First-principles data

As measured, InGaO3 (β-Ga2O3 type, C2/m) has a band gap of 3.3 eV (approximate).
Task: estimate the r²SCAN result for InGaO$_{3}$ II.
Answer: calculated least direct gap 2.46 eV

Q: What does HSE06 give for triclinic CoSb$_{3}$C$_{8}$N$_{8}$H$_{20}$F$_{24}$ [P1]?
A: The calculated least direct gap is 2.63 eV.

As measured, ZnTiO3 (R-3) has a band gap of 3.06 eV and a density of 5.12 g/cm³ (298 K).
Task: estimate the HSE06 result for ilmenite-type ZnTiO$_{3}$ [R$\bar{3}$].
Answer: calculated least direct gap 4.88 eV, density 5.19 g/cm³ and energy above competing phases 25 meV/atom

Q: What does r2SCAN+rVV10 give for Mg2CdSeS2 [Cmc21]?
A: The calculated least direct gap is 2.93 eV.

Task: estimate the HSE06 result for orthorhombic Zn$_{2}$GaO$_{2}$N [Cmc2$_{1}$].
Answer: calculated least direct gap 2.41 eV and calculated band gap with spin-orbit coupling 2.41 eV

Q: What does HSE06 give for Ca2ZnS3 [Cc]?
A: The calculated least direct gap is 3.68 eV.

Q: What does HSE06 give for Hg3S2F2 [I213]?
A: The calculated least direct gap is 3.38 eV and the calculated band gap with spin-orbit coupling is 3.23 eV.

Task: estimate the HSE06 result for orthorhombic Rb$_{6}$Si$_{10}$O$_{23}$ [Amm2].
Answer: calculated least direct gap 6.37 eV